DFT results

Task: estimate the RPBE//rev-vdW-DF2 result for the reaction CH3OH* → CH3* + OH* on Ru(10-15) precovered with 1.2 dmbd per nm² (1.69 nm² cell, dmbd: 2,3-dimethylbutadiene) (remark: the clean surface was searched harder than the layer; the clean surface's cell may differ in width).
Answer: ΔE$_{TS}$ relative to the clean surface (gas-phase reference for both) 0.26 eV

Q: What does optB88-vdW//rev-vdW-DF2 give for the reaction Co(tmeda)Cl* → CoCl* + tmeda* on Co/Si-terminated CoSi(100) precovered with 15.4 Si per nm² (1.56 nm² cell, tmeda: tetramethylethylenediamine) (remark: the same calculation in rev-vdW-DF2 missed its lab check on clean surfaces' barriers; the saddle has no imaginary mode on a rigid slab; the surface itself rearranges; the layer is metastable; a lower path, on which other bonds change too, may exist; the clean surface was searched harder than the layer; DFT didn't follow the whole path; the saddle is mainly another motion than the bond's breaking; it binds differently on the clean surface; the clean surface's cell may differ in width)?
A: The ΔE$_{TS}$ relative to the clean surface (gas-phase reference for both) is 0.71 eV.

Q: What does optB88-vdW//rev-vdW-DF2 give for the reaction Al(CH3)2Cl* → Al(CH3)Cl* + CH3* on Al-terminated γ-TiAl(110) precovered with 6.6 I per nm² (1.37 nm² cell) (remark: the same calculation in rev-vdW-DF2 missed its lab check on clean surfaces' barriers; the saddle has no imaginary mode on a rigid slab; the surface itself rearranges; the layer rearranges into a higher form than its reference, and a lower one may exist; may include a further rebuilding of the surface; it binds differently on the clean surface)?
A: The ΔE$_{TS}$ relative to the clean surface (gas-phase reference for both) is 2.64 eV.

Task: estimate the r²SCAN+rVV10//rev-vdW-DF2 result for the reaction HCOOH* → CHOH* + O* on Ir(111) precovered with 1.9 (Cp) per nm² (1.61 nm² cell) (remark: the same calculation in rev-vdW-DF2 missed its lab check on clean surfaces' barriers; the layer has a lower arrangement that the search missed; the clean surface's cell may differ in width).
Answer: ΔE$_{TS}$ relative to the clean surface (gas-phase reference for both) -0.01 eV